DFT results

orthorhombic indium(II) sulfide (Pnnm), point defect Ni_S, 1 of 16 replaced by PET-OMat-S (machine-learned potential) => substitution energy 2.28 eV
VRbBr3, (10-10) slab, thickness of about 13 Å, with substitution of the outermost Rb by Na by HSE06 => largest spin moment on one atom 2.663 μB
cubic TaMgSrBaO6 (F-43m) by SCAN+rVV10 => density of states within about 0.4 eV of the Fermi level 0.670 states/eV per atom
HgZn4S2Te3 (R3m), neutral Te-on-Hg antisite, 40-atom cell by rMS-RPBEl => net spin moment of the cell 2 μB, largest spin moment on one atom 0.480 μB
TiHf2S5Se, ultrathin sheet by r²SCAN+D3(BJ)-ATM => electron affinity 5.52 eV
rhombohedral Zn4MgO5 (R3m), point defect N_O (site 2 of 5), 1 of 20 replaced by r²SCAN => lattice constant a 3.221 Å, lattice constant c 39.55 Å, mean distance from the doped site to its 4 nearest neighbours 1.941 Å, change in volume per atom -0.146 %
Hf2TaSi2, (100) film, about 14 Å thick (on the ordered crystal's own axes), with Nb for the outermost Hf by HSE06 => calculated band gap 0.00 eV
hexagonal InZr4N3 (P63/mmc), point defect In_i^×, relative to the pure elements, supercell of 48 atoms by PBEsol => formation energy 4.10 eV
tetragonal Zn2MgS3 (I-4m2), point defect Cu_i^×, relative to the pure elements, supercell of 30 atoms by r²SCAN => formation energy 3.13 eV
hexagonal SnPtMg (P-62m), point defect Al_Pt (next to 3 Mg and 6 Sn), 1 of 9 replaced by LDA (remark: doubtful: it includes the strain energy of another functional's geometry) => substitution energy 2.20 eV
rhombohedral Al2WTi4C3 (R3m) by HISS => density of states within about 0.4 eV of the Fermi level 0.242 states/eV per atom
CaMg14Hf (P-6m2), neutral Mg vacancy (next to 2 Hf and 10 Mg), 32-atom cell by PBEsol => density of states within about 0.4 eV of the Fermi level 0.588 states/eV per atom
Y5PdCu4 (P4/mmm), (110) surface, 9.7 Å film by r²SCAN => surface energy 1.16 J/m2
triclinic K2H2SeS (P1) by HSE06 => calculated band gap 3.86 eV
Ag2Se (Pnma), (010) surface, 7.2 Å film by HSE06 => electron affinity 4.61 eV
Cs3Li2Br5 (Cm), S substituting for Br (3-fold site), 1 in 15 by BEEF-vdW (remark: doubtful: it includes the strain energy of another functional's geometry) => substitution energy 2.62 eV
Ta2Sn2S7Se (P3m1), Sb substituting for S (site 1 of 7), 1 in 28 by optPBE-vdW => substitution energy 2.03 eV
Sr2Rh4AgSn3 (P-4m2), neutral Rh vacancy (site 1 of 3), 30-atom cell by PBEsol => density of states within about 0.4 eV of the Fermi level 0.532 states/eV per atom
Y4SbBi3 (P2/c), neutral Y vacancy (next to 4 Bi and 2 Sb), 32-atom cell by HSE06 => density of states within about 0.4 eV of the Fermi level 0.256 states/eV per atom
Pd3Nb6S16Br2 (Cm), close pair by optB88-vdW => density of states within about 0.4 eV of the Fermi level 0.227 states/eV per atom
(001) cubic SnAuSb surface (P213), 10.0 Å thick film by HSE06 => calculated band gap 0.00 eV
Y6Si2SbTe3 (P-1), neutral Y vacancy (next to 3 Si and 3 Te), 36-atom cell by HSE06 => density of states within about 0.4 eV of the Fermi level 0.184 states/eV per atom
GaAl5P6 (P-4m2) by r²SCAN => lattice constant a 3.873 Å, lattice constant c 16.41 Å
(110) tetragonal Cu3CoSc4 surface (P4/mmm), 6.7 Å thick film by PBEsol => magnetic moment 0.00 μB/atom